Calculated properties

Task: estimate the r²SCAN+rVV10 result for trigonal cerium scandium bromide (CeScBr6) (No. 162).
Answer: μ_Ce 1.00 Bohr magnetons

Q: What does r2SCAN give for YFe2Al2C (P4/mmm)?
A: The mean net atomic charge of Y from Bader analysis is 1.55 e, the mean net atomic charge of Fe from Bader analysis is -0.71 e, the mean net atomic charge of Al from Bader analysis is 0.60 e and the mean net atomic charge of C from Bader analysis is -1.34 e.

Q: What does r2SCAN give for orthorhombic La-Pt-Ag compound La7Pt2Ag2 (No. 44)?
A: The net magnetization is 0.00 Bohr magnetons per atom.

Q: What does r2SCAN give for hexagonal Y-Ni-Ir-In compound Y3NiIr2In3 (No. 189)?
A: The calculated SOC-corrected band gap is 0.00 eV.